Calculated properties

## (110) surface of molybdenum with a 2×1 superstructure of oxygen in threefold hollows at half-monolayer coverage, surface Mo atom (bonded to O, H and 10 Mo; 1.2 Å below the adsorbate-free surface's top heavy atom) beside reacted Ta(NMe2)5 (split into C8H24N4Ta (on Mo and O) and C2H6N (on Mo)), coverage 0.89 per nm²
r²SCAN+rVV10 results
remark: other products may be lower
length of the Mo–O bond: 2.07 Å
length of the Mo–H bond: 2.15 Å
shortest Mo–Mo bond length: 2.61 Å
longest Mo-Mo bond distance: 3.17 Å